Ga2TeS2 (No. 109) / an optimally tuned hybrid with spin-orbit coupling / theoretical electronic band gap: 3.53 eV
As4Se3S3 (P21/m) / DD-r2SCANH with spin-orbit coupling / theoretical electronic band gap: 1.19 eV; vs experiment: As4Se3S3 (amorphous): optical gap = 2.0 eV
RbAgHfTe3 (P21/m) / DFT-r2SCAN / theoretical electronic band gap: 0.50 eV
monoclinic Al2Nd4O9 / DFT-HSE06 (remark: 4f levels left out) / theoretical electronic band gap: 5.60 eV